Simulation summary

| crystal | case | functional | result |
|---|---|---|---|
| the first transition state in the aqueous cleavage of the Si-H bond of Si(OH)3-H by F⁻ with NH4⁺ | 3 further explicit waters, etchant at 1 mol/L, its parts already together, associative path; at this point: Si-F forms | ωB97M-V/SMD//B3LYP-D4 | Wiberg bond order between the central Si and the leaving H 0.81; IAO charge on the central Si atom 1.66 e; leaving-hydrogen IAO charge -0.25 e; Si-F WBO (bond being formed) 0.23 |
| intermediate in the aqueous cleavage of the Si-H bond of Si(SiH3)2(OH)-H (a cluster model of silicon) by F⁻ with NH4⁺ | 3 further explicit waters, etchant at 1 mol/L, its parts already together, associative path; at this point: adduct | ωB97M-V/SMD//B3LYP-D4 | Wiberg bond order between the central Si and the leaving H 0.92; IAO charge on the central Si atom 0.69 e; leaving-hydrogen IAO charge -0.15 e; Wiberg bond index (WBI) for the new Si-F bond 0.17 |
| second intermediate in the aqueous oxidation of the Si-H bond of Si(SiH3)2(OH)-H (a cluster model of silicon) by peracetic acid with HF | 3 further explicit waters, etchant at 1 mol/L, its parts already together, multistep oxidation; at this point: adduct | ωB97M-V/SMD//B3LYP-D4 | Wiberg bond order between the central Si and the leaving H 0.93; IAO charge on the central Si atom 0.61 e; leaving-hydrogen IAO charge -0.12 e |
| the intermediate in the aqueous oxidation of the Si-H bond of Si(SiH3)3-H (a cluster model of silicon) by H2O2 | 2 further explicit waters, etchant at 1 mol/L, multistep oxidation; at this point: adduct | ωB97M-V/SMD//B3LYP-D4 | Wiberg bond order between the central Si and the leaving H 0.73; IAO charge on the central Si atom 0.22 e; leaving-hydrogen IAO charge -0.27 e; Wiberg bond index (WBI) for the new Si-O bond 0.30 |